First-principles data

Calculations on the reaction O-H* + HfCp(OMe)3 → O-Hf(OMe)3* + CpH (HfCp(OMe)3 = (cyclopentadienyl)trimethoxohafnium) at a full inhibitor layer of butanethiol (bound by BuSH + OH* → C4H9S* + H2O; 3.3 per nm²) on amorphous HfO2 with 6.7×10¹⁴ OH/cm² (1.19 nm² surface unit cell, gas-phase pressure of 10 Pa) with transition-state theory on HSE06-D3(BJ)//r2SCAN+rVV10 (remark: not checked against measurements; one patch of a glass that a learned potential made; with estimated vibrations) yield a log10 k_fwd (k_fwd in s⁻¹, adsorbed reactant) at 250 °C of -6.3. Calculations on the reaction O-[C3H9Si]* + Al(iBu)3 → O-Al(iBu)2* + [C3H9Si]iBu (Al(iBu)3 = triisobutylaluminium) at a full inhibitor layer of (dimethylamino)trimethylsilane (bound by SiMe3(NMe2) + H* → SiC3H9* + C2H7N; 2.8 per nm²), less one molecule per cell, on amorphous SiO2 with 4.1 OH per nm² (1.45 nm² cell, gas at 10 Pa) with transition-state theory on HSE06-D3(BJ)//r2SCAN+rVV10 (remark: not checked against measurements; one patch of a glass that a learned potential made; the slab has a lower form; with estimated vibrations) yield a log10 k_fwd (k_fwd in s⁻¹, adsorbed reactant) at 250 °C of -12.3.